Relaxed structures from a DFT study of Al substituting for Si at the coincidence interface of Pnma NiSi(010) with Ta-terminated WC-type TaN(0001)

They can include metastable forms and reference structures, such as a clean host or a free molecule. Learned potentials proposed many of the starting structures, and made any amorphous part.

A slab (AlN57Ni72Si71Ta76), relaxed in r2SCAN with the first 58 atoms held:
277
Lattice="5.1101 5.5699 0 -15.3303 11.1397 0 0 0 34.4" pbc="T T F"
N -0.074 0.085 13.691
N -1.903 2.437 13.698
N 1.021 2.714 13.693
N -3.801 4.75 13.738
N -0.84 5.051 13.725
N 2.139 5.364 13.677
N 0.242 7.666 13.691
N -10.554 9.184 13.733
N -7.588 9.476 13.725
N -4.634 9.766 13.745
N -12.416 11.509 13.699
N -9.488 11.824 13.68
N -6.497 12.125 13.7
N -11.359 14.149 13.678
N -8.415 14.457 13.674
N -8.675 6.841 13.757
N -5.695 7.109 13.754
N -2.747 7.384 13.77
N -1.7 10.045 13.775
Ta 0.819 4.392 15.137
Ta 1.862 7.042 15.098
Ta -7.904 11.197 15.1
Ta -12.706 13.131 15.128
Ta -9.766 13.466 15.105
Ta -6.839 13.784 15.136
Ta -0.34 1.745 15.156
Ta -2.147 4.115 15.248
Ta 3.726 4.629 15.182
Ta -7.13 6.185 15.24
Ta -4.139 6.348 15.224
Ta -1.116 6.737 15.195
Ta -8.928 8.512 15.241
Ta -5.986 8.781 15.188
Ta -3.072 9.076 15.245
Ta -0.087 9.301 15.15
Ta -13.846 10.562 15.159
Ta -10.824 10.837 15.226
Ta -4.951 11.445 15.183
Si 2.403 5.701 17.246
Ni -6.505 12.171 17.19
Ni 1.123 1.718 17.268
Si -0.159 3.743 17.339
Ni 0.737 7.537 17.307
Si -10.601 8.76 17.346
Si -7.922 10.109 17.319
Si -12.514 11.301 17.301
Si -9.82 14.911 17.269
Ni -1.857 2.303 17.388
Si -2.525 5.937 17.367
Si -5.017 9.732 17.426
Si -2.6 10.581 17.409
Ni -8.991 12.522 17.361
Ni -11.563 13.456 17.361
Si -5.064 4.278 17.529
Ni -9.11 6.964 17.486
Ni -4.237 7.472 17.526
Ni -6.747 7.99 17.485
Ni -1.676 8.162 17.463
Ta -0.317 1.745 6.504
Ta -5.16 3.797 6.535
Ta -2.203 4.093 6.522
Ta 0.757 4.385 6.508
Ta 3.72 4.674 6.5
Ta -7.036 6.135 6.544
Ta -4.082 6.434 6.542
Ta -1.127 6.73 6.529
Ta 1.832 7.024 6.513
Ta -8.913 8.476 6.529
Ta -5.958 8.771 6.54
Ta -3.004 9.069 6.544
Ta -13.758 10.533 6.501
Ta -10.797 10.822 6.509
Ta -7.837 11.113 6.519
Ta -4.88 11.408 6.534
Ta -12.685 13.173 6.5
Ta -9.722 13.462 6.502
Ta -6.761 13.753 6.514
N -0.048 0.083 7.969
N -1.935 2.432 7.981
N 1.026 2.723 7.971
N -3.819 4.775 8.005
N -0.861 5.069 7.99
N 2.1 5.362 7.974
N -8.652 6.82 8.007
N -5.698 7.114 8.014
N -2.743 7.412 8.011
N 0.214 7.707 7.996
N -10.532 9.165 7.986
N -7.575 9.456 7.999
N -4.619 9.752 8.011
N -1.666 10.049 8.014
N -12.418 11.513 7.971
N -9.458 11.803 7.977
N -6.498 12.096 7.99
N -11.344 14.153 7.967
N -8.382 14.444 7.972
Ta -0.329 1.746 9.38
Ta -5.173 3.797 9.415
Ta -2.214 4.091 9.402
Ta 0.746 4.385 9.385
Ta 3.705 4.677 9.376
Ta -7.054 6.139 9.427
Ta -4.097 6.434 9.424
Ta -1.139 6.729 9.409
Ta 1.821 7.023 9.388
Ta -8.934 8.484 9.41
Ta -5.976 8.777 9.42
Ta -3.021 9.071 9.427
Ta -13.776 10.539 9.378
Ta -10.817 10.83 9.387
Ta -7.858 11.123 9.395
Ta -4.899 11.416 9.414
Ta -12.701 13.177 9.376
Ta -9.742 13.469 9.376
Ta -6.782 13.762 9.39
N -0.055 0.083 10.824
N -1.933 2.433 10.835
N 1.022 2.723 10.825
N 2.099 5.359 10.825
N -10.544 9.173 10.845
N -12.426 11.514 10.828
N -9.472 11.806 10.831
N -6.507 12.104 10.843
N -11.352 14.155 10.82
N -8.392 14.45 10.824
N -3.821 4.771 10.867
N -0.863 5.066 10.85
N -8.66 6.827 10.871
N -5.705 7.114 10.878
N -2.748 7.409 10.877
N 0.211 7.704 10.851
N -7.586 9.46 10.856
N -4.627 9.754 10.873
N -1.673 10.047 10.881
Ta -0.326 1.747 12.269
Ta -5.168 3.787 12.303
Ta -2.205 4.087 12.304
Ta 0.754 4.381 12.273
Ta 3.706 4.676 12.266
Ta -7.055 6.138 12.331
Ta -4.094 6.426 12.326
Ta -1.135 6.72 12.303
Ta 1.833 7.02 12.264
Ta -8.935 8.492 12.311
Ta -5.978 8.777 12.313
Ta -3.019 9.066 12.332
Ta -13.778 10.54 12.27
Ta -10.822 10.831 12.289
Ta -7.861 11.127 12.272
Ta -4.901 11.421 12.305
Ta -12.703 13.177 12.261
Ta -9.748 13.473 12.253
Ta -6.784 13.772 12.279
Si -0.541 1.05 18.802
Ni 3.73 4.471 18.799
Si 2.02 2.973 18.879
Ni -14.123 10.657 18.909
Si -7.908 13.854 18.852
Si -3.306 3.032 19.009
Ni -1.591 4.533 19.003
Ni 0.962 5.11 18.951
Si -0.674 6.731 18.992
Ni -11.547 10.015 19.026
Si -10.631 12.145 18.972
Ni -4.06 5.28 19.216
Si -5.772 6.775 19.166
Si -8.232 8.349 19.193
Si -3.163 8.528 19.224
Ni -6.532 10.001 19.184
Si -5.614 12.189 19.241
Ni -1.459 10.082 19.288
Ni -8.996 10.608 19.259
Ni -3.975 10.687 19.328
Ni -1.584 2.327 20.5
Si 2.673 5.701 20.499
Ni -11.691 13.506 20.528
Si -9.995 14.993 20.535
Ni 1.036 1.655 20.55
Si 0.099 3.828 20.595
Si -12.566 11.316 20.607
Ni 0.973 7.245 20.672
Ni -9.115 12.817 20.668
Si -4.974 3.881 20.849
Si -2.415 5.769 20.784
Ni -1.553 7.937 20.825
Si -10.058 9.383 20.783
Si -7.448 11.271 20.847
Ni -6.62 13.472 20.816
Si -7.491 5.743 20.946
Ni -9.189 7.219 20.941
Ni -4.115 7.261 20.902
Si -4.991 9.441 20.927
Ni -6.651 7.918 20.954
Si -0.615 1.055 22.161
Si 2.005 2.943 22.181
Ni 3.676 4.457 22.176
Ni 1.107 5.112 22.247
Ni -14.211 10.72 22.22
Si -3.119 2.915 22.317
Ni -1.437 4.43 22.34
Si -10.77 12.261 22.266
Si -8.252 14.135 22.344
Si -0.572 6.623 22.404
Ni -11.665 10.064 22.359
Ni -9.114 10.725 22.399
Ni -3.995 5.118 22.499
Si -3.121 8.511 22.548
Si -5.703 12.211 22.539
Si -5.683 6.635 22.599
Si -8.235 8.535 22.574
Ni -6.552 10.034 22.603
Ni -1.436 10.017 22.584
Ni -4.004 10.691 22.606
Ni 1 1.649 23.767
Ni -1.509 2.297 23.886
Si 0.205 3.799 23.937
Si 2.707 5.61 23.934
Ni -11.755 13.556 23.853
Si -10.09 15.099 23.928
Ni 1.067 7.173 23.983
Si -12.573 11.388 23.973
Ni -9.226 12.917 24.007
Si -2.358 5.686 24.095
Si -10.15 9.5 24.077
Ni -6.691 13.559 24.111
Si -4.892 3.818 24.19
Ni -4.04 7.204 24.206
Ni -9.224 7.251 24.185
Ni -1.471 7.878 24.152
Si -7.588 11.371 24.154
Si -7.517 5.697 24.302
Ni -6.643 7.886 24.288
Si -4.97 9.412 24.284
Si -0.615 1.044 25.496
Ni -14.171 10.835 25.518
Si -2.943 2.788 25.613
Ni -1.326 4.394 25.609
Ni 3.659 4.429 25.612
Ni 1.162 4.978 25.605
Ni -9.214 10.795 25.668
Si -10.786 12.523 25.664
Si -8.299 14.271 25.69
Al 1.918 2.613 25.79
Si -0.418 6.54 25.755
Si -3.046 8.545 25.791
Si -8.38 8.678 25.762
Ni -6.648 10.096 25.813
Ni -11.706 10.26 25.824
Si -5.787 12.257 25.785
Ni -3.89 5 25.9
Si -5.6 6.525 25.899
Ni -1.312 9.969 25.935
Ni -4.065 10.735 25.909
Ni -6.76 7.945 27.138
Ni 1.376 6.987 27.236
Ni -3.976 7.223 27.293
Ni -9.329 7.398 27.293
Ni -1.398 7.766 27.316
Ni -6.864 13.565 27.31
Ni 0.576 1.258 27.419
Si 0.003 3.56 27.431
Si -2.237 5.737 27.428
Si -12.596 11.767 27.412
Ni -11.501 13.867 27.426
Si -4.739 3.499 27.477
Si -7.58 5.961 27.508
Si -10.185 9.453 27.468
Si -10.226 15.784 27.475
Si 2.268 4.685 27.622
Si -5.084 9.247 27.574
Si -7.997 11.468 27.565
Ni -2.44 3.548 27.713
Ni -10.301 11.663 27.753
Si -1.596 1.41 27.916
Ni -2.949 9.476 27.889
Ni -5.847 11.272 27.864
Si -9.169 13.648 27.934

A slab (AlN57Ni72Si71Ta76), relaxed in r2SCAN with the first 58 atoms held:
277
Lattice="5.1101 5.5699 0 -15.3303 11.1397 0 0 0 34.4" pbc="T T F"
N -0.074 0.085 13.691
N -1.903 2.437 13.698
N 1.021 2.714 13.693
N -3.801 4.75 13.738
N -0.84 5.051 13.725
N 2.139 5.364 13.677
N 0.242 7.666 13.691
N -10.554 9.184 13.733
N -7.588 9.476 13.725
N -4.634 9.766 13.745
N -12.416 11.509 13.699
N -9.488 11.824 13.68
N -6.497 12.125 13.7
N -11.359 14.149 13.678
N -8.415 14.457 13.674
N -8.675 6.841 13.757
N -5.695 7.109 13.754
N -2.747 7.384 13.77
N -1.7 10.045 13.775
Ta 0.819 4.392 15.137
Ta 1.862 7.042 15.098
Ta -7.904 11.197 15.1
Ta -12.706 13.131 15.128
Ta -9.766 13.466 15.105
Ta -6.839 13.784 15.136
Ta -0.34 1.745 15.156
Ta -2.147 4.115 15.248
Ta 3.726 4.629 15.182
Ta -7.13 6.185 15.24
Ta -4.139 6.348 15.224
Ta -1.116 6.737 15.195
Ta -8.928 8.512 15.241
Ta -5.986 8.781 15.188
Ta -3.072 9.076 15.245
Ta -0.087 9.301 15.15
Ta -13.846 10.562 15.159
Ta -10.824 10.837 15.226
Ta -4.951 11.445 15.183
Si 2.403 5.701 17.246
Ni -6.505 12.171 17.19
Ni 1.123 1.718 17.268
Si -0.159 3.743 17.339
Ni 0.737 7.537 17.307
Si -10.601 8.76 17.346
Si -7.922 10.109 17.319
Si -12.514 11.301 17.301
Si -9.82 14.911 17.269
Ni -1.857 2.303 17.388
Si -2.525 5.937 17.367
Si -5.017 9.732 17.426
Si -2.6 10.581 17.409
Ni -8.991 12.522 17.361
Ni -11.563 13.456 17.361
Si -5.064 4.278 17.529
Ni -9.11 6.964 17.486
Ni -4.237 7.472 17.526
Ni -6.747 7.99 17.485
Ni -1.676 8.162 17.463
Ta -0.317 1.745 6.504
Ta -5.16 3.797 6.535
Ta -2.203 4.093 6.522
Ta 0.757 4.385 6.508
Ta 3.72 4.674 6.5
Ta -7.036 6.135 6.544
Ta -4.082 6.434 6.542
Ta -1.127 6.73 6.529
Ta 1.832 7.024 6.513
Ta -8.913 8.476 6.529
Ta -5.958 8.771 6.54
Ta -3.004 9.069 6.544
Ta -13.758 10.533 6.501
Ta -10.796 10.822 6.509
Ta -7.837 11.113 6.519
Ta -4.88 11.408 6.534
Ta -12.685 13.173 6.5
Ta -9.722 13.462 6.502
Ta -6.761 13.753 6.514
N -0.048 0.083 7.969
N -1.935 2.432 7.981
N 1.026 2.723 7.971
N -3.819 4.775 8.005
N -0.861 5.069 7.99
N 2.1 5.362 7.974
N -8.652 6.82 8.007
N -5.698 7.114 8.014
N -2.743 7.412 8.011
N 0.214 7.707 7.996
N -10.532 9.165 7.986
N -7.575 9.456 7.999
N -4.619 9.752 8.011
N -1.666 10.049 8.014
N -12.418 11.513 7.971
N -9.458 11.803 7.977
N -6.498 12.096 7.99
N -11.344 14.153 7.967
N -8.382 14.444 7.972
Ta -0.329 1.746 9.38
Ta -5.173 3.797 9.415
Ta -2.214 4.091 9.402
Ta 0.746 4.385 9.385
Ta 3.705 4.677 9.376
Ta -7.054 6.139 9.427
Ta -4.097 6.434 9.424
Ta -1.139 6.729 9.409
Ta 1.821 7.023 9.388
Ta -8.934 8.484 9.41
Ta -5.976 8.777 9.42
Ta -3.021 9.071 9.427
Ta -13.776 10.539 9.378
Ta -10.817 10.83 9.387
Ta -7.858 11.123 9.395
Ta -4.899 11.416 9.414
Ta -12.701 13.177 9.376
Ta -9.742 13.469 9.376
Ta -6.782 13.762 9.39
N -0.055 0.083 10.824
N -1.933 2.433 10.835
N 1.021 2.723 10.825
N 2.099 5.359 10.825
N -10.544 9.173 10.845
N -12.426 11.514 10.828
N -9.472 11.806 10.831
N -6.507 12.104 10.843
N -11.352 14.155 10.82
N -8.392 14.45 10.824
N -3.821 4.771 10.867
N -0.863 5.066 10.851
N -8.66 6.827 10.871
N -5.705 7.114 10.878
N -2.748 7.409 10.877
N 0.211 7.704 10.851
N -7.586 9.46 10.856
N -4.627 9.754 10.873
N -1.673 10.047 10.881
Ta -0.326 1.747 12.269
Ta -5.168 3.787 12.303
Ta -2.205 4.087 12.304
Ta 0.755 4.381 12.273
Ta 3.706 4.676 12.266
Ta -7.055 6.138 12.331
Ta -4.093 6.426 12.326
Ta -1.135 6.72 12.303
Ta 1.833 7.02 12.264
Ta -8.935 8.492 12.311
Ta -5.978 8.777 12.313
Ta -3.019 9.065 12.332
Ta -13.778 10.54 12.269
Ta -10.822 10.831 12.289
Ta -7.861 11.127 12.272
Ta -4.901 11.421 12.305
Ta -12.703 13.176 12.261
Ta -9.748 13.473 12.253
Ta -6.784 13.772 12.279
Si -0.549 1.052 18.801
Ni 3.73 4.473 18.803
Si 2.022 2.977 18.873
Ni -14.125 10.656 18.905
Si -7.928 13.862 18.866
Si -3.304 3.029 19.011
Ni -1.591 4.534 19.004
Ni 0.962 5.112 18.95
Si -0.672 6.733 18.992
Ni -11.549 10.015 19.029
Si -10.63 12.149 18.979
Ni -4.06 5.279 19.216
Si -5.77 6.776 19.167
Si -8.229 8.35 19.193
Si -3.161 8.528 19.225
Ni -6.529 10.003 19.183
Si -5.609 12.19 19.239
Ni -1.457 10.082 19.288
Ni -8.993 10.615 19.262
Ni -3.971 10.687 19.328
Ni 1.028 1.653 20.53
Ni -1.584 2.328 20.514
Si 2.671 5.706 20.501
Ni -11.695 13.508 20.531
Si -9.998 15.007 20.548
Si 0.098 3.828 20.593
Si -12.577 11.317 20.607
Ni 0.975 7.246 20.676
Ni -9.118 12.822 20.688
Si -2.413 5.775 20.78
Ni -1.549 7.94 20.826
Si -10.05 9.382 20.778
Si -7.444 11.274 20.848
Ni -6.613 13.473 20.811
Si -4.971 3.884 20.851
Si -7.486 5.744 20.947
Ni -9.185 7.219 20.94
Ni -4.113 7.263 20.903
Si -4.988 9.441 20.927
Ni -6.648 7.918 20.956
Si -0.593 1.063 22.179
Si 1.975 2.932 22.17
Ni 3.664 4.46 22.166
Si -3.118 2.914 22.324
Ni -1.441 4.434 22.332
Ni 1.101 5.107 22.255
Ni -14.208 10.736 22.257
Si -10.79 12.256 22.276
Si -8.236 14.156 22.326
Si -0.567 6.629 22.41
Ni -11.659 10.066 22.352
Ni -9.114 10.721 22.392
Ni -3.991 5.121 22.5
Si -3.116 8.515 22.549
Si -5.697 12.205 22.535
Si -5.678 6.638 22.602
Si -8.238 8.539 22.575
Ni -6.546 10.03 22.602
Ni -1.431 10.021 22.587
Ni -3.997 10.692 22.606
Ni -11.821 13.56 23.823
Ni 1.018 1.67 23.877
Ni -1.502 2.291 23.892
Si 0.18 3.81 23.938
Si 2.706 5.601 23.922
Ni -9.194 12.887 23.916
Si -10.107 15.04 23.916
Ni 1.077 7.175 24
Si -12.56 11.371 23.997
Si -2.353 5.7 24.089
Si -10.149 9.521 24.089
Ni -6.675 13.551 24.096
Si -4.887 3.829 24.194
Ni -4.033 7.215 24.209
Ni -9.223 7.256 24.189
Ni -1.461 7.887 24.156
Si -7.585 11.352 24.161
Si -7.514 5.704 24.307
Ni -6.638 7.892 24.285
Si -4.964 9.418 24.289
Si -0.647 0.969 25.482
Ni -14.197 10.757 25.522
Si -2.932 2.817 25.612
Ni 3.63 4.341 25.602
Ni -1.326 4.422 25.611
Ni 1.162 4.968 25.608
Ni -9.196 10.766 25.707
Al -10.705 12.687 25.71
Si -8.304 14.192 25.669
Si 1.96 2.718 25.773
Si -0.404 6.559 25.769
Si -3.034 8.554 25.796
Si -8.364 8.664 25.774
Ni -6.634 10.093 25.817
Ni -11.725 10.206 25.797
Si -5.79 12.265 25.793
Ni -3.883 5.021 25.896
Si -5.597 6.543 25.905
Ni -1.301 9.983 25.942
Ni -4.063 10.745 25.917
Ni 1.41 7.005 27.232
Ni -6.75 7.956 27.162
Ni 0.694 1.354 27.29
Ni -3.97 7.238 27.298
Ni -9.334 7.404 27.311
Ni -1.381 7.784 27.329
Si -12.56 11.695 27.341
Ni -6.855 13.56 27.334
Si 0.035 3.606 27.391
Si -2.236 5.759 27.437
Si -4.713 3.513 27.485
Si -7.577 5.973 27.509
Si -10.194 9.47 27.461
Si -10.333 15.861 27.503
Si 2.29 4.766 27.638
Si -5.074 9.262 27.586
Si -8.02 11.513 27.591
Ni -11.681 13.892 27.553
Ni -2.406 3.568 27.714
Si -1.518 1.447 27.836
Ni -10.316 11.675 27.808
Ni -2.938 9.488 27.892
Ni -5.871 11.277 27.87
Si -9.247 13.697 27.873

A slab (AlN57Ni72Si71Ta76), relaxed in r2SCAN with the first 58 atoms held:
277
Lattice="5.1101 5.5699 0 -15.3303 11.1397 0 0 0 34.4" pbc="T T F"
N -0.074 0.085 13.691
N -1.903 2.437 13.698
N 1.021 2.714 13.693
N -3.801 4.75 13.738
N -0.84 5.051 13.725
N 2.139 5.364 13.677
N 0.242 7.666 13.691
N -10.554 9.184 13.733
N -7.588 9.476 13.725
N -4.634 9.766 13.745
N -12.416 11.509 13.699
N -9.488 11.824 13.68
N -6.497 12.125 13.7
N -11.359 14.149 13.678
N -8.415 14.457 13.674
N -8.675 6.841 13.757
N -5.695 7.109 13.754
N -2.747 7.384 13.77
N -1.7 10.045 13.775
Ta 0.819 4.392 15.137
Ta 1.862 7.042 15.098
Ta -7.904 11.197 15.1
Ta -12.706 13.131 15.128
Ta -9.766 13.466 15.105
Ta -6.839 13.784 15.136
Ta -0.34 1.745 15.156
Ta -2.147 4.115 15.248
Ta 3.726 4.629 15.182
Ta -7.13 6.185 15.24
Ta -4.139 6.348 15.224
Ta -1.116 6.737 15.195
Ta -8.928 8.512 15.241
Ta -5.986 8.781 15.188
Ta -3.072 9.076 15.245
Ta -0.087 9.301 15.15
Ta -13.846 10.562 15.159
Ta -10.824 10.837 15.226
Ta -4.951 11.445 15.183
Si 2.403 5.701 17.246
Ni -6.505 12.171 17.19
Ni 1.123 1.718 17.268
Si -0.159 3.743 17.339
Ni 0.737 7.537 17.307
Si -10.601 8.76 17.346
Si -7.922 10.109 17.319
Si -12.514 11.301 17.301
Si -9.82 14.911 17.269
Ni -1.857 2.303 17.388
Si -2.525 5.937 17.367
Si -5.017 9.732 17.426
Si -2.6 10.581 17.409
Ni -8.991 12.522 17.361
Ni -11.563 13.456 17.361
Si -5.064 4.278 17.529
Ni -9.11 6.964 17.486
Ni -4.237 7.472 17.526
Ni -6.747 7.99 17.485
Ni -1.676 8.162 17.463
Ta -0.317 1.745 6.504
Ta -5.16 3.797 6.535
Ta -2.203 4.093 6.522
Ta 0.757 4.385 6.508
Ta 3.72 4.674 6.5
Ta -7.036 6.136 6.544
Ta -4.082 6.434 6.542
Ta -1.127 6.73 6.529
Ta 1.832 7.024 6.513
Ta -8.913 8.476 6.529
Ta -5.958 8.771 6.54
Ta -3.004 9.069 6.544
Ta -13.758 10.533 6.501
Ta -10.796 10.822 6.509
Ta -7.837 11.113 6.519
Ta -4.88 11.408 6.535
Ta -12.685 13.173 6.5
Ta -9.722 13.462 6.502
Ta -6.761 13.753 6.514
N -0.048 0.083 7.969
N -1.935 2.432 7.981
N 1.026 2.723 7.971
N -3.819 4.775 8.005
N -0.861 5.069 7.99
N 2.1 5.362 7.974
N -8.652 6.82 8.007
N -5.698 7.114 8.014
N -2.743 7.412 8.011
N 0.214 7.707 7.996
N -10.532 9.165 7.986
N -7.575 9.456 7.999
N -4.619 9.752 8.011
N -1.666 10.049 8.014
N -12.418 11.513 7.971
N -9.458 11.803 7.977
N -6.498 12.096 7.99
N -11.344 14.153 7.967
N -8.382 14.444 7.972
Ta -0.329 1.746 9.38
Ta -5.173 3.797 9.415
Ta -2.214 4.091 9.402
Ta 0.746 4.385 9.385
Ta 3.705 4.677 9.376
Ta -7.054 6.139 9.427
Ta -4.097 6.434 9.424
Ta -1.139 6.729 9.409
Ta 1.821 7.023 9.388
Ta -8.934 8.484 9.41
Ta -5.976 8.777 9.42
Ta -3.021 9.071 9.427
Ta -13.776 10.539 9.378
Ta -10.817 10.83 9.387
Ta -7.858 11.123 9.395
Ta -4.899 11.416 9.414
Ta -12.701 13.177 9.376
Ta -9.742 13.469 9.376
Ta -6.782 13.762 9.39
N -0.055 0.083 10.824
N -1.933 2.433 10.835
N 1.021 2.723 10.825
N 2.099 5.359 10.825
N -10.544 9.173 10.845
N -12.426 11.514 10.828
N -9.472 11.806 10.831
N -6.507 12.104 10.843
N -11.352 14.155 10.82
N -8.392 14.45 10.824
N -3.821 4.771 10.867
N -0.863 5.066 10.851
N -8.66 6.827 10.871
N -5.705 7.114 10.878
N -2.748 7.409 10.877
N 0.211 7.704 10.851
N -7.586 9.46 10.856
N -4.627 9.754 10.873
N -1.673 10.047 10.881
Ta -0.326 1.746 12.269
Ta -5.168 3.787 12.303
Ta -2.205 4.087 12.304
Ta 0.755 4.381 12.273
Ta 3.706 4.676 12.266
Ta -7.055 6.138 12.331
Ta -4.094 6.426 12.326
Ta -1.135 6.72 12.303
Ta 1.833 7.02 12.264
Ta -8.935 8.492 12.311
Ta -5.978 8.777 12.313
Ta -3.019 9.065 12.332
Ta -13.778 10.54 12.27
Ta -10.822 10.831 12.289
Ta -7.861 11.127 12.272
Ta -4.901 11.421 12.305
Ta -12.703 13.177 12.261
Ta -9.748 13.473 12.253
Ta -6.784 13.772 12.279
Si -0.546 1.056 18.807
Ni 3.728 4.475 18.803
Si 2.018 2.976 18.875
Ni -14.128 10.657 18.911
Si -7.93 13.861 18.864
Si -3.3 3.026 19.015
Ni -1.588 4.532 19.007
Ni 0.966 5.111 18.955
Si -0.669 6.734 18.994
Ni -11.554 10.013 19.029
Si -10.635 12.146 18.973
Ni -4.057 5.277 19.215
Si -5.769 6.772 19.163
Si -8.232 8.35 19.19
Si -3.159 8.527 19.224
Ni -6.533 10.001 19.183
Si -5.615 12.188 19.24
Ni -1.455 10.079 19.287
Ni -9 10.611 19.261
Ni -3.972 10.687 19.325
Ni 1.032 1.658 20.547
Ni -1.579 2.327 20.524
Si 2.676 5.702 20.51
Ni -11.7 13.507 20.529
Si -10.007 15 20.545
Si 0.104 3.83 20.601
Si -12.575 11.318 20.607
Ni 0.98 7.246 20.684
Ni -9.127 12.821 20.679
Si -2.41 5.774 20.781
Ni -1.547 7.939 20.828
Si -10.06 9.377 20.774
Si -7.453 11.273 20.843
Ni -6.625 13.471 20.817
Si -4.968 3.883 20.85
Si -7.485 5.742 20.942
Ni -9.187 7.215 20.933
Ni -4.112 7.261 20.9
Ni -6.648 7.916 20.948
Si -4.986 9.438 20.921
Si -0.594 1.07 22.195
Si 2.003 2.932 22.195
Ni 3.671 4.456 22.19
Ni -14.216 10.73 22.241
Si -3.117 2.92 22.331
Ni -1.439 4.437 22.336
Ni 1.109 5.112 22.261
Si -10.796 12.263 22.275
Si -8.26 14.138 22.34
Si -0.564 6.632 22.415
Ni -11.671 10.061 22.354
Ni -9.121 10.722 22.383
Ni -3.99 5.125 22.498
Si -3.117 8.513 22.547
Si -5.698 12.197 22.525
Si -5.679 6.638 22.597
Si -8.234 8.532 22.562
Ni -6.548 10.025 22.59
Ni -1.43 10.022 22.582
Ni -3.998 10.689 22.6
Ni 1.034 1.676 23.873
Ni -1.501 2.307 23.912
Si 0.181 3.828 23.941
Si 2.711 5.638 23.932
Ni -11.781 13.54 23.924
Si -10.107 15.076 23.937
Ni 1.072 7.192 24.007
Si -12.597 11.348 23.977
Ni -9.234 12.881 23.971
Si -2.356 5.703 24.094
Si -10.127 9.479 24.056
Si -7.584 11.352 24.141
Ni -6.687 13.542 24.082
Si -4.883 3.836 24.202
Ni -9.223 7.246 24.176
Ni -4.039 7.215 24.208
Ni -1.467 7.897 24.151
Si -7.514 5.699 24.301
Ni -6.641 7.891 24.28
Si -4.971 9.42 24.285
Si -0.585 1.017 25.494
Ni -1.333 4.43 25.622
Ni 3.626 4.44 25.637
Ni 1.15 5 25.605
Ni -14.185 10.744 25.551
Si -10.739 12.454 25.649
Si -2.928 2.799 25.652
Si 1.927 2.787 25.736
Ni -11.703 10.173 25.733
Ni -9.201 10.767 25.674
Si -8.303 14.193 25.65
Si -0.428 6.575 25.766
Si -3.046 8.563 25.792
Si -8.373 8.66 25.765
Ni -6.647 10.096 25.812
Si -5.794 12.265 25.781
Ni -3.888 5.028 25.906
Si -5.604 6.544 25.9
Ni -1.314 9.99 25.943
Ni -4.071 10.749 25.91
Ni 1.349 7.011 27.244
Ni -6.76 7.957 27.154
Ni 0.768 1.387 27.268
Ni -3.988 7.252 27.297
Ni -9.342 7.412 27.307
Ni -1.404 7.807 27.327
Si -12.547 11.582 27.325
Ni -6.87 13.575 27.306
Ni -11.668 13.762 27.313
Si 0.006 3.581 27.427
Si -2.241 5.786 27.437
Si -4.729 3.519 27.494
Si -7.588 5.979 27.512
Si -10.206 9.472 27.485
Si 2.23 4.776 27.649
Si -5.093 9.271 27.584
Si -8.014 11.523 27.568
Si -10.365 15.895 27.563
Ni -2.452 3.62 27.716
Ni -10.29 11.686 27.767
Ni -2.96 9.499 27.895
Ni -5.871 11.29 27.862
Si -9.273 13.735 27.85
Al -1.515 1.437 28.026
